Relaxed structures from a DFT study of an As vacancy near the interface of HfO2 on Ga-terminated GaAs(001)

They can include metastable forms and reference structures, such as a clean host or a free molecule. Learned potentials proposed many of the starting structures, and made any amorphous part.

A periodic cell (As39Ga48H2Hf38O87, charge -1), relaxed in r2SCAN:
214
Lattice="11.3358 0 0 0 11.3358 0 0.2078 -0.655 27.7449" pbc="T T T"
Ga 8.311 0.38 0.241
Ga 5.523 8.322 0.246
Ga 3.368 10.873 0.2
Ga 5.923 2.701 0.441
Ga 11.07 3.068 0.378
Ga 2.522 5.556 0.453
Ga 0.41 8.178 0.574
Ga 8.692 5.604 0.768
As 7.201 9.797 1.538
As 4.351 1.301 1.651
As 9.945 1.394 1.751
As 4.213 6.894 1.752
As 1.677 9.845 1.758
As 1.355 4.09 1.899
As 7.163 4.174 1.938
As 10.131 7.063 2.006
Ga 0.137 -0.06 3.1
Ga 5.814 11.201 3.079
Ga 2.933 2.686 3.165
Ga 5.704 5.618 3.236
Ga 8.603 8.555 3.18
Ga 8.601 2.747 3.298
Ga 2.918 8.363 3.251
Ga 0.114 5.584 3.401
As 1.507 1.319 4.593
As 7.17 1.285 4.61
As 4.318 4.147 4.611
As 7.175 7.065 4.569
As 4.374 9.832 4.564
As 10.052 9.914 4.598
As 9.996 4.16 4.716
As 1.544 7.011 4.742
Ga 2.942 -0.103 6.007
Ga 5.776 2.744 6.029
Ga 8.558 5.629 6.042
Ga 5.772 8.448 6.024
Ga 8.636 -0.041 6.067
Ga 0.114 2.735 6.079
Ga 2.944 5.554 6.107
Ga 0.089 8.476 6.076
As 4.359 1.318 7.417
As 9.984 7.037 7.439
As 7.189 9.859 7.434
As 10.036 1.356 7.518
As 1.522 4.139 7.486
As 7.197 4.174 7.463
As 4.375 7.021 7.454
As 1.507 9.902 7.49
Ga 5.787 -0.054 8.87
Ga 2.932 2.671 8.891
Ga 11.345 5.537 8.856
Ga 5.789 5.606 8.877
Ga 2.929 8.445 8.862
Ga 8.582 8.452 8.868
Ga 0.162 0.027 9.012
Ga 8.678 2.834 8.97
As 4.379 4.149 10.221
As 1.49 6.965 10.168
As 7.208 1.337 10.303
As 7.166 7.061 10.3
As 4.367 9.863 10.278
As 9.956 9.873 10.281
As 10.137 4.144 10.437
As 1.487 1.532 10.454
Ga 2.837 5.475 11.589
Ga 11.373 8.348 11.557
Ga 2.89 -0.049 11.661
Ga 5.78 2.771 11.696
Ga 8.582 5.577 11.658
Ga 8.606 -0.042 11.834
Ga 5.737 8.457 11.764
As 10.308 1.523 12.739
As 1.459 9.73 12.903
As 4.278 6.948 12.997
As 4.372 1.334 13.137
As 7.195 4.196 13.147
As 9.913 7.028 13.098
Ga 1.538 4.122 13.151
As 7.073 9.837 13.29
Ga 11.075 10.994 14.047
Ga 8.697 2.533 14.186
Ga 2.711 8.225 14.339
Ga 5.527 5.445 14.441
Ga 0.127 5.774 14.535
Ga 5.998 0.314 14.718
Ga 3.197 2.906 14.702
Ga 8.679 8.507 14.683
O 7.566 1.277 14.912
O 1.587 6.863 15.033
O 9.793 9.952 14.96
O 4.22 4.361 15.297
H 3.258 9.142 15.479
O 0.559 -0.142 15.735
O 9.079 2.92 16.023
O 3.172 1.95 16.236
O 5.901 6.04 16.167
O 11.016 5.461 16.34
O 8.206 7.754 16.343
O 5.84 0.764 16.534
O 10.884 8.086 16.471
O 5.461 9.043 16.8
Hf 10.482 10.151 16.938
Hf 7.846 1.442 16.999
Hf 1.672 0.852 17.051
O 0.771 2.713 17.144
Hf 1.358 6.95 17.107
O 3.42 7.195 17.141
O 8.769 -0.214 17.216
O 3.351 -0.279 17.301
Hf 10.394 3.758 17.299
Hf 4.205 5.216 17.252
Hf 6.409 7.523 17.456
O 2.17 5.085 17.607
O 1.638 8.935 17.757
Hf 3.731 9.181 17.823
Hf 9.715 7.271 17.866
Hf 4.572 1.395 18.003
O 11.387 0.227 18.208
O 4.069 3.462 18.296
O 9.221 5.261 18.316
O 6.586 2.037 18.596
O 9.196 2.302 18.557
O 5.319 6.074 18.702
O 10.279 9.106 18.732
Hf 1.964 3.52 18.862
O 0.187 6.89 18.861
O 7.903 7.77 18.883
O 2.46 1.508 18.995
O 11.258 3.828 19.207
O 4.992 8.489 19.342
O 4.932 0.105 19.457
Hf 0.856 8.941 19.653
Hf 10.588 1.103 19.851
O 2.538 7.307 20.042
O 2.713 10.044 20.023
Hf 9.612 4.687 20.196
Hf 7.646 2.103 20.3
O 8.813 0.43 20.422
Hf 4.514 6.751 20.541
O 2.274 4.57 20.577
O 0.196 10.708 20.66
O 7.705 4.098 20.844
Hf 7.929 8.046 20.825
Hf 4.865 9.993 20.804
Hf 2.33 0.426 21.106
O 0.793 1.845 21.063
O 9.718 2.725 21.085
O 9.254 6.524 21.101
O 5.032 4.758 21.296
O 6.452 6.803 21.337
O 6.769 9.681 21.292
O 11.148 5.075 21.537
Hf 1.445 6.372 21.485
O 0.444 8.156 21.511
O 9.247 9.38 21.63
O 3.514 2.165 21.7
O 6.744 1.159 21.834
O 4.382 8.327 21.969
O 4.124 -0.116 22.205
Hf 3.401 4.051 22.226
Hf 8.072 -0.393 22.28
Hf 11.26 3.111 22.443
Hf 6.679 4.958 22.429
O 3.221 6.203 22.428
Hf 11.075 9.853 22.621
O 1.609 10.756 22.735
Hf 10.035 6.31 23.084
O 9.903 0.181 23.154
O 1.638 3.878 23.214
O 7.976 6.255 23.344
Hf 4.717 1.45 23.386
O 9.907 4.238 23.54
O 0.684 6.415 23.521
O 6.366 3.065 23.573
O 10.115 8.316 23.735
Hf 4.158 7.632 23.857
O 0.34 1.971 24.024
O 5.555 5.644 24.044
O 7.67 10.26 24.099
O 3.911 3.41 24.192
O 4.355 9.755 24.449
O 2.988 1.111 24.506
O 2.29 8.296 24.518
O 6.048 7.996 24.568
Hf 2.422 10.387 24.678
O 5.902 0.709 24.842
O 11.506 10.229 24.775
Hf 10.561 0.71 25.146
Hf 1.925 2.922 25.079
O 3.338 6.13 25.234
O 9.141 2.158 25.301
Hf 7.131 2.359 25.33
O 9.632 6.281 25.289
Hf 7.401 6.53 25.299
Hf 6.171 9.852 25.304
Hf 1.391 6.577 25.412
O 7.763 4.397 25.522
Hf 9.86 4.249 25.568
O 0.616 4.572 25.574
Hf 9.897 8.8 25.63
Hf 4.749 4.7 25.686
O 7.992 8.349 26.132
O 0.516 1.802 26.459
O 9.576 10.681 26.471
O 5.73 3.073 26.641
O 11.424 7.926 26.55
O 2.48 10.619 26.6
O 3.094 3.878 26.653
O 5.852 6.239 26.695
O 7.318 0.946 27.21
O 5.091 9.268 27.174
H 8.236 5.929 27.485
O 1.769 6.311 27.513
O 10.035 3.746 27.577

A periodic cell (As39Ga48H2Hf38O87, charge -4, net moment 1 μB), relaxed in r2SCAN:
214
Lattice="11.3358 0 0 0 11.3358 0 0.2078 -0.655 27.7449" pbc="T T T"
Ga 8.293 0.374 0.234
Ga 3.348 10.866 0.205
Ga 5.504 8.323 0.253
Ga 5.908 2.698 0.44
Ga 11.054 3.058 0.372
Ga 2.508 5.55 0.458
Ga 0.397 8.167 0.582
Ga 8.677 5.595 0.776
As 7.193 9.785 1.533
As 4.34 1.288 1.651
As 9.934 1.379 1.741
As 4.204 6.879 1.75
As 1.669 9.828 1.765
As 1.339 4.069 1.891
As 7.152 4.16 1.942
As 10.121 7.048 2.013
Ga 5.805 11.182 3.093
Ga 0.125 11.259 3.118
Ga 2.914 2.663 3.178
Ga 8.587 8.537 3.197
Ga 8.591 2.726 3.308
Ga 5.687 5.599 3.252
Ga 2.909 8.339 3.267
Ga 0.097 5.553 3.413
As 1.499 1.291 4.608
As 7.163 1.263 4.614
As 4.296 4.122 4.611
As 7.16 7.044 4.577
As 4.371 9.804 4.571
As 10.044 9.892 4.602
As 9.978 4.135 4.73
As 1.535 6.971 4.74
Ga 5.752 2.714 6.043
Ga 2.938 11.191 6.041
Ga 8.635 -0.058 6.093
Ga 0.104 2.711 6.109
Ga 2.923 5.517 6.14
Ga 8.531 5.604 6.078
Ga 0.078 8.431 6.086
Ga 5.759 8.416 6.061
As 4.356 1.284 7.431
As 9.976 7.008 7.45
As 7.19 9.833 7.444
As 10.035 1.33 7.538
As 1.508 4.105 7.518
As 7.141 4.152 7.473
As 4.357 6.978 7.48
As 1.514 9.82 7.49
Ga 5.793 -0.094 8.907
Ga 2.929 2.619 8.933
Ga 11.318 5.511 8.904
Ga 2.908 8.361 8.937
Ga 8.578 8.431 8.901
Ga 0.202 -0.031 9.007
Ga 8.649 2.837 8.973
Ga 5.729 5.557 8.956
As 7.231 1.313 10.311
As 4.297 4.116 10.317
As 1.492 6.859 10.265
As 7.149 7.037 10.317
As 4.374 9.807 10.3
As 9.982 9.858 10.284
As 10.114 4.087 10.44
As 1.47 1.462 10.452
Ga 8.628 5.597 11.634
Ga 11.377 8.323 11.569
Ga 2.96 -0.037 11.655
Ga 5.778 2.719 11.7
Ga 5.723 8.402 11.807
Ga 8.689 -0.009 11.886
Ga 2.588 5.191 11.853
As 10.536 1.723 12.829
As 1.492 9.733 12.886
As 4.232 6.84 12.983
As 7.221 4.184 13.099
As 9.969 7.022 13.126
As 4.396 1.358 13.196
As 7.077 9.817 13.305
Ga 1.172 3.706 13.414
Ga 11.157 -0.281 14.04
Ga 8.759 2.596 14.178
Ga 2.715 8.181 14.3
Ga 5.53 5.364 14.405
Ga 0.177 5.657 14.49
Ga 6.063 0.333 14.643
Ga 8.742 8.544 14.564
Ga 3.098 2.915 14.697
O 7.647 1.294 14.89
O 9.839 10.012 14.935
O 1.576 6.872 15.043
O 4.282 4.29 15.346
H 3.259 9.137 15.466
O 0.635 -0.15 15.76
O 9.075 2.992 16.049
O 6 5.941 16.138
O 3.222 1.962 16.308
O 8.321 7.727 16.266
O 5.895 0.773 16.515
O 10.997 5.586 16.46
O 10.978 8.162 16.47
O 5.6 8.961 16.669
Hf 10.507 10.179 16.905
Hf 7.871 1.472 16.962
O 3.475 7.135 17.027
Hf 1.728 0.858 17.075
Hf 1.399 6.944 17.073
O 8.802 -0.175 17.226
O 0.776 2.714 17.188
Hf 4.255 5.181 17.224
Hf 10.42 3.81 17.293
Hf 6.556 7.446 17.319
O 3.409 -0.292 17.356
O 2.21 5.081 17.611
Hf 3.833 9.118 17.58
Hf 9.804 7.256 17.795
O 1.748 8.899 17.785
Hf 4.618 1.43 17.972
O 11.428 0.216 18.225
O 9.197 5.272 18.325
O 4.099 3.478 18.35
O 6.617 2.095 18.561
O 9.221 2.327 18.573
O 5.368 6.129 18.664
O 10.312 9.116 18.707
O 7.96 7.752 18.819
Hf 1.978 3.529 18.864
O 0.23 6.922 18.899
O 2.461 1.522 19.031
O 11.267 3.884 19.217
O 4.9 8.569 19.273
O 4.95 0.243 19.531
Hf 0.878 8.97 19.623
Hf 10.591 1.119 19.829
O 2.566 7.298 20.046
O 2.679 10.097 20.14
Hf 9.607 4.708 20.186
Hf 7.65 2.124 20.276
O 8.813 0.45 20.411
Hf 4.532 6.804 20.471
O 2.252 4.57 20.604
Hf 7.946 8.082 20.744
Hf 4.812 10.039 20.744
O 0.161 10.732 20.676
O 7.689 4.114 20.837
Hf 2.328 0.48 21.129
O 0.775 1.877 21.064
O 9.708 2.75 21.092
O 9.24 6.542 21.112
O 6.759 9.707 21.185
O 5.01 4.819 21.274
O 6.481 6.836 21.294
O 11.134 5.103 21.548
Hf 1.436 6.398 21.458
O 0.472 8.198 21.509
O 9.241 9.389 21.604
O 3.528 2.209 21.727
O 6.753 1.192 21.834
O 4.417 8.34 21.951
Hf 8.039 -0.392 22.234
O 4.126 -0.095 22.225
Hf 3.4 4.103 22.24
Hf 11.251 3.144 22.433
Hf 6.669 5.009 22.391
O 3.183 6.234 22.449
Hf 11.066 9.874 22.598
O 1.575 -0.518 22.765
Hf 10.018 6.326 23.078
O 9.858 0.174 23.169
O 1.633 3.89 23.227
Hf 4.716 1.474 23.378
O 7.959 6.263 23.355
O 9.892 4.257 23.546
O 0.66 6.434 23.526
O 6.352 3.089 23.574
O 10.091 8.334 23.721
Hf 4.141 7.652 23.83
O 0.312 1.989 24.014
O 5.53 5.65 24.022
O 7.595 10.247 24.035
O 3.897 3.429 24.202
O 4.338 9.768 24.447
O 2.979 1.132 24.517
O 2.275 8.314 24.507
O 6.017 7.995 24.583
Hf 2.406 10.405 24.675
O 5.892 0.729 24.849
O 11.49 10.233 24.783
Hf 10.536 0.717 25.125
Hf 1.911 2.926 25.075
O 3.331 6.152 25.241
O 9.124 2.173 25.302
Hf 7.115 2.379 25.323
O 9.619 6.303 25.297
Hf 7.387 6.545 25.301
Hf 6.151 9.861 25.296
Hf 1.384 6.586 25.406
O 7.752 4.414 25.529
Hf 9.846 4.267 25.569
O 0.599 4.586 25.577
Hf 9.9 8.802 25.619
Hf 4.734 4.713 25.68
O 7.984 8.369 26.111
O 0.502 1.803 26.447
O 9.541 10.687 26.445
O 5.717 3.085 26.643
O 3.079 3.886 26.647
O 11.423 7.933 26.551
O 2.466 10.626 26.6
O 5.843 6.242 26.693
O 7.302 0.946 27.205
O 5.067 9.263 27.172
H 8.225 5.926 27.491
O 1.753 6.303 27.511
O 10.021 3.743 27.571

A periodic cell (As39Ga48H2Hf38O87, charge -3), relaxed in r2SCAN:
214
Lattice="11.3358 0 0 0 11.3358 0 0.2078 -0.655 27.7449" pbc="T T T"
Ga 8.284 0.363 0.237
Ga 5.486 8.319 0.241
Ga 3.333 10.871 0.188
Ga 5.889 2.694 0.437
Ga 11.043 3.061 0.377
Ga 2.498 5.559 0.446
Ga 0.388 8.172 0.566
Ga 8.659 5.6 0.78
As 7.175 9.781 1.537
As 4.319 1.291 1.651
As 9.92 1.38 1.749
As 4.192 6.889 1.757
As 1.653 9.838 1.758
As 1.333 4.081 1.889
As 7.136 4.16 1.941
As 10.116 7.051 2.009
Ga 0.11 -0.074 3.096
Ga 5.784 11.185 3.073
Ga 2.903 2.677 3.157
Ga 5.685 5.61 3.236
Ga 2.9 8.358 3.249
Ga 8.579 8.536 3.176
Ga 8.574 2.729 3.295
Ga 0.096 5.561 3.396
As 1.484 1.303 4.588
As 7.139 1.268 4.601
As 4.291 4.137 4.598
As 7.161 7.046 4.576
As 4.354 9.821 4.572
As 10.034 9.89 4.589
As 9.973 4.138 4.714
As 1.532 6.987 4.725
Ga 2.915 -0.115 6.014
Ga 8.602 -0.073 6.045
Ga 5.739 2.728 6.013
Ga 5.756 8.427 6.034
Ga 0.09 2.709 6.074
Ga 2.943 5.555 6.102
Ga 8.542 5.604 6.053
Ga 0.074 8.438 6.055
As 4.332 1.314 7.42
As 7.141 4.156 7.447
As 9.99 7.007 7.437
As 7.179 9.836 7.432
As 10.006 1.312 7.495
As 1.513 4.126 7.458
As 4.365 7.003 7.472
As 1.499 9.84 7.467
Ga 0.079 5.557 8.848
Ga 5.757 -0.084 8.86
Ga 2.96 2.739 8.88
Ga 8.575 2.748 8.9
Ga 5.767 5.585 8.921
Ga 2.92 8.416 8.898
Ga 8.581 8.423 8.864
Ga 0.082 -0.107 8.951
As 1.516 6.944 10.235
As 7.158 1.299 10.307
As 1.533 1.361 10.28
As 4.34 4.173 10.306
As 9.97 4.196 10.269
As 7.18 7.05 10.297
As 9.955 9.79 10.324
As 4.366 9.852 10.292
Ga 2.967 -0.033 11.712
Ga 5.742 2.729 11.726
Ga 0.159 2.872 11.686
Ga 8.666 5.726 11.737
Ga 11.325 8.22 11.666
Ga 8.48 -0.187 11.809
Ga 2.883 5.566 11.788
Ga 5.823 8.499 11.769
As 1.534 9.691 12.843
As 10.084 1.32 12.885
As 4.421 7.016 13.044
As 7.205 4.231 13.061
As 4.309 1.415 13.231
Ga 1.599 4.083 13.202
As 10.246 6.712 13.274
As 7.139 9.761 13.387
Ga 11.211 10.877 14.062
Ga 8.615 2.654 14.226
Ga 2.841 8.29 14.365
Ga 5.601 5.429 14.467
Ga 8.937 8.309 14.619
Ga 5.989 0.312 14.711
Ga 3.085 3.084 14.824
O 7.515 1.354 14.909
O 9.862 9.903 14.912
O 1.737 6.974 14.962
O 4.381 4.327 15.387
H 3.4 9.304 15.447
O 0.602 -0.141 15.748
O 9.057 2.99 16.028
O 6.05 5.995 16.179
O 3.17 1.991 16.292
O 8.353 7.703 16.326
O 10.97 8.135 16.489
O 5.845 0.748 16.556
O 11.015 5.628 16.771
Hf 1.386 6.921 16.848
O 5.607 9.009 16.75
Hf 10.471 10.159 16.93
Hf 7.839 1.47 16.991
O 3.525 7.168 17.04
Hf 1.688 0.867 17.086
O 8.757 -0.197 17.16
O 0.749 2.74 17.152
Hf 10.383 3.835 17.329
Hf 4.295 5.24 17.278
O 3.37 -0.274 17.371
Hf 6.587 7.499 17.391
O 2.243 5.099 17.55
Hf 3.815 9.12 17.665
O 1.728 8.861 17.756
Hf 9.879 7.182 17.884
Hf 4.578 1.437 18.02
O 11.378 0.241 18.201
O 4.092 3.49 18.352
O 9.105 5.237 18.394
O 6.59 2.079 18.578
O 9.182 2.294 18.565
O 5.403 6.145 18.71
O 10.336 9.132 18.7
Hf 1.959 3.569 18.81
O 8.002 7.759 18.875
O 2.424 1.552 19.017
O 11.238 3.838 19.236
O 0.174 6.93 19.189
O 4.943 8.58 19.317
O 4.905 0.277 19.584
Hf 0.884 8.956 19.612
Hf 10.586 1.13 19.846
O 2.602 7.319 20.014
O 2.698 10.098 20.117
Hf 9.59 4.703 20.23
Hf 7.638 2.119 20.292
O 8.805 0.447 20.421
Hf 4.525 6.813 20.516
O 2.23 4.569 20.567
O 0.175 10.747 20.664
Hf 7.947 8.079 20.795
Hf 4.82 10.047 20.785
O 7.673 4.102 20.868
Hf 2.325 0.48 21.123
O 0.763 1.867 21.096
O 9.688 2.737 21.103
O 9.229 6.534 21.175
O 6.762 9.713 21.227
O 4.996 4.817 21.296
O 6.473 6.839 21.341
Hf 1.382 6.425 21.358
O 11.124 5.075 21.578
O 0.551 8.264 21.563
O 9.252 9.405 21.612
O 3.516 2.21 21.732
O 6.748 1.193 21.855
O 4.408 8.356 21.977
Hf 3.349 4.117 22.214
Hf 8.046 -0.381 22.256
O 4.11 -0.094 22.257
Hf 6.653 5.008 22.409
O 3.145 6.25 22.4
Hf 11.235 3.125 22.453
Hf 11.073 9.88 22.599
O 1.572 -0.491 22.773
Hf 10.014 6.304 23.112
O 9.856 0.2 23.181
O 1.614 3.877 23.243
Hf 4.701 1.492 23.385
O 7.947 6.244 23.393
O 0.654 6.426 23.518
O 6.348 3.099 23.602
O 9.871 4.234 23.573
O 10.083 8.326 23.723
Hf 4.123 7.641 23.838
O 0.31 1.984 24.046
O 5.512 5.662 24.035
O 7.617 10.237 24.062
O 3.884 3.438 24.193
O 2.98 1.139 24.542
O 2.268 8.314 24.524
O 4.329 9.763 24.464
O 6.004 7.993 24.599
Hf 2.405 10.411 24.669
O 5.892 0.726 24.847
O 11.478 10.229 24.785
Hf 10.528 0.709 25.133
Hf 1.905 2.923 25.081
O 3.307 6.129 25.229
O 9.115 2.164 25.337
Hf 7.108 2.375 25.331
O 9.611 6.296 25.326
Hf 7.373 6.54 25.318
Hf 6.148 9.861 25.295
Hf 1.365 6.587 25.386
Hf 9.84 4.255 25.587
O 7.743 4.411 25.573
O 0.587 4.582 25.599
Hf 9.882 8.797 25.615
Hf 4.721 4.701 25.667
O 7.969 8.364 26.137
O 0.492 1.8 26.472
O 9.54 10.678 26.467
O 11.408 7.934 26.552
O 2.44 10.631 26.603
O 5.7 3.071 26.65
O 3.076 3.881 26.662
O 5.817 6.238 26.708
O 7.283 0.927 27.23
O 5.057 9.27 27.19
H 8.189 5.952 27.536
O 1.757 6.32 27.515
O 10.007 3.744 27.602

A periodic cell (As39Ga48H2Hf38O87, charge -2, net moment 1 μB), relaxed in r2SCAN:
214
Lattice="11.3358 0 0 0 11.3358 0 0.2078 -0.655 27.7449" pbc="T T T"
Ga 8.281 0.373 0.24
Ga 5.487 8.325 0.243
Ga 3.335 10.876 0.194
Ga 5.891 2.704 0.441
Ga 11.039 3.066 0.38
Ga 2.494 5.566 0.454
Ga 0.386 8.181 0.569
Ga 8.661 5.607 0.78
As 7.17 9.795 1.538
As 4.318 1.303 1.65
As 9.914 1.389 1.754
As 4.189 6.901 1.759
As 1.65 9.847 1.76
As 1.325 4.092 1.894
As 7.135 4.173 1.942
As 10.115 7.06 2.009
Ga 0.108 -0.063 3.093
Ga 5.78 11.201 3.075
Ga 2.901 2.691 3.152
Ga 5.684 5.625 3.233
Ga 8.579 8.55 3.168
Ga 8.57 2.743 3.298
Ga 2.897 8.372 3.252
Ga 0.092 5.576 3.403
As 1.481 1.319 4.581
As 7.132 1.287 4.607
As 4.288 4.154 4.593
As 7.163 7.065 4.567
As 4.351 9.839 4.576
As 10.028 9.904 4.585
As 9.966 4.153 4.72
As 1.529 7.004 4.732
Ga 2.908 -0.09 6.007
Ga 8.597 -0.06 6.039
Ga 5.73 2.753 6.012
Ga 8.537 5.628 6.05
Ga 5.766 8.448 6.022
Ga 0.088 2.721 6.067
Ga 2.948 5.572 6.099
Ga 0.066 8.456 6.052
As 4.318 1.343 7.419
As 1.509 4.143 7.45
As 7.128 4.192 7.45
As 9.985 7.025 7.442
As 7.18 9.854 7.436
As 10.002 1.325 7.49
As 4.383 7.022 7.461
As 1.484 9.872 7.462
Ga 5.748 -0.057 8.843
Ga 0.078 5.567 8.838
Ga 2.935 8.451 8.845
Ga 2.946 2.767 8.88
Ga 8.566 2.769 8.868
Ga 5.778 5.631 8.943
Ga 8.581 8.442 8.871
Ga 11.396 -0.092 8.961
As 1.545 6.972 10.181
As 7.156 1.33 10.275
As 1.511 1.397 10.289
As 4.326 4.207 10.312
As 9.96 4.207 10.257
As 7.18 7.104 10.34
As 4.348 9.879 10.265
As 9.942 9.805 10.35
Ga 11.394 8.249 11.622
Ga 2.939 -0.022 11.685
Ga 0.097 2.843 11.711
Ga 5.752 2.762 11.694
Ga 8.662 5.726 11.733
Ga 8.412 -0.167 11.806
Ga 2.938 5.67 11.775
Ga 5.826 8.614 11.787
As 10.041 1.299 12.91
As 1.544 9.707 12.868
As 7.204 4.249 13.053
Ga 1.442 4.315 13.136
As 10.471 6.546 13.147
As 4.445 7.082 13.059
As 4.322 1.412 13.18
As 7.156 9.809 13.409
Ga 11.169 10.842 14.07
Ga 8.609 2.684 14.234
Ga 5.582 5.434 14.438
Ga 2.818 8.272 14.395
Ga 5.998 0.308 14.705
Ga 3.13 3.036 14.704
O 7.444 1.454 14.925
O 9.854 9.802 14.901
O 1.676 6.998 15.009
Ga 9.684 7.93 14.972
O 4.29 4.364 15.316
H 3.408 9.297 15.455
O 0.551 -0.138 15.755
O 9.057 3.007 16.037
O 3.127 1.967 16.193
O 6.054 5.894 16.171
O 8.444 7.482 16.343
O 10.926 8.125 16.457
O 5.828 0.722 16.554
O 5.662 8.913 16.735
O 10.996 5.628 16.772
Hf 1.407 6.891 16.927
Hf 7.807 1.511 16.994
O 3.527 7.133 17.013
Hf 10.422 10.208 16.959
O 8.723 -0.169 17.131
Hf 1.681 0.872 17.064
O 0.753 2.75 17.147
Hf 10.384 3.829 17.345
Hf 4.293 5.204 17.263
O 3.362 -0.294 17.355
Hf 6.647 7.401 17.356
O 2.242 5.085 17.587
Hf 3.854 9.095 17.607
O 1.754 8.833 17.749
Hf 4.565 1.402 18.021
Hf 9.877 7.152 17.981
O 11.348 0.273 18.192
O 4.083 3.455 18.314
O 9.109 5.232 18.438
O 6.566 2.087 18.574
O 9.158 2.307 18.578
O 5.407 6.136 18.684
O 10.367 9.127 18.685
Hf 1.952 3.548 18.841
O 8.003 7.766 18.882
O 2.429 1.536 18.988
O 0.242 6.927 19.108
O 11.232 3.808 19.252
O 4.892 8.578 19.314
O 4.926 0.259 19.573
Hf 0.935 8.956 19.625
Hf 10.574 1.13 19.865
O 2.589 7.326 20.048
O 2.686 10.105 20.136
Hf 7.611 2.098 20.297
Hf 9.576 4.657 20.264
O 8.787 0.433 20.411
Hf 4.52 6.808 20.511
O 2.239 4.571 20.578
O 0.175 10.748 20.661
Hf 7.931 8.067 20.811
Hf 4.809 10.035 20.785
O 7.661 4.075 20.884
O 0.771 1.878 21.088
O 9.68 2.705 21.133
O 9.234 6.523 21.149
Hf 2.308 0.472 21.154
O 6.75 9.7 21.232
O 4.993 4.807 21.29
O 6.462 6.824 21.333
Hf 1.394 6.41 21.404
O 0.518 8.241 21.541
O 11.125 5.067 21.576
O 9.242 9.394 21.611
O 3.51 2.203 21.733
O 6.732 1.175 21.862
O 4.407 8.343 21.976
Hf 3.361 4.105 22.232
Hf 8.039 -0.391 22.262
O 4.102 -0.101 22.254
Hf 6.641 4.991 22.422
O 3.154 6.239 22.421
Hf 11.24 3.116 22.47
Hf 11.061 9.869 22.602
O 1.562 -0.508 22.781
Hf 10.01 6.304 23.108
O 9.856 0.191 23.173
O 1.615 3.875 23.247
Hf 4.699 1.478 23.393
O 7.943 6.247 23.377
O 0.653 6.426 23.518
O 6.341 3.09 23.597
O 9.872 4.235 23.569
O 10.079 8.322 23.723
Hf 4.122 7.639 23.845
O 0.319 1.969 24.047
O 5.508 5.655 24.039
O 7.619 10.232 24.067
O 3.883 3.43 24.205
O 2.976 1.13 24.543
O 2.262 8.31 24.522
O 4.325 9.759 24.467
O 6.005 7.991 24.593
Hf 2.399 10.402 24.681
O 11.468 10.223 24.786
O 5.892 0.72 24.852
Hf 10.524 0.705 25.14
Hf 1.906 2.919 25.092
O 3.305 6.132 25.238
O 9.115 2.165 25.327
Hf 7.107 2.373 25.334
O 9.606 6.295 25.315
Hf 7.372 6.54 25.313
Hf 6.146 9.856 25.3
Hf 1.363 6.584 25.395
Hf 9.835 4.256 25.587
O 7.739 4.411 25.561
O 0.584 4.581 25.597
Hf 9.876 8.798 25.618
Hf 4.718 4.703 25.681
O 7.963 8.362 26.137
O 0.486 1.799 26.474
O 9.535 10.679 26.471
O 11.401 7.932 26.553
O 2.433 10.626 26.611
O 5.7 3.076 26.651
O 3.072 3.883 26.67
O 5.82 6.241 26.708
O 7.288 0.944 27.23
O 5.057 9.275 27.189
H 8.197 5.952 27.523
O 1.753 6.325 27.517
O 10.003 3.747 27.599
